{"formula": "SnCrO4", "sg": "I-4m2, No. 119", "case": "(100) facet, 3.8 Å film", "xc": "HSE06", "calculated band gap [eV]": 2.27}